HfTiGe2Si2 (#22) (-3% [100] uniaxial strain, lateral dimensions fixed) was studied in DFT-PBEsol (remark: doubtful), where its strain energy per atom equals 13.19 meV atom⁻¹. Within PBE+U, Cs2LiFe3F12 (#12) is found to have a largest atomic spin magnetic moment of 4.420 μB.